| Crystal | Space group | Method | Average distance between La and its 12 nearest neighbours [Å] |
|---|---|---|---|
| LaY3Hf3 | No. 38 | r2SCAN | 3.526 |